Simulation summary

1. BaSn3O4 in Cm: r2SCAN+rVV10 hole effective mass m_h* harmonically averaged over directions 1.353 m_e
2. Fe2PdNi9 in Cmmm: EAM (force field) (remark: without LO-TO splitting) highest Γ-point phonon frequency 303 cm⁻¹